DFT results

## Si(110) with a full monolayer of H in on-top sites, loss peak (mostly the Si-H stretch of SiH bonded to three Si) in the infrared difference spectrum (after less before, reacting groups only, field normal to the surface, 20 cm-1 line width) of the step Si-H* + MoO2Cl2 → Si-MoO2Cl* + HCl, cell covering 1.3 square nanometres
r2SCAN+rVV10 results
remark: not checked against measurements; this method's intensities are noisy on Si and Ge, and weak ones by twofold or more; the product may have lower forms
lost infrared intensity, normalised to one cell and quoted for a single line of matching height: 48 km/mol